Computed values

compound; space group; theory; net magnetic moment μ [μB per atom]
CePt4B; P6/mmm; GGA-PBE; 0.01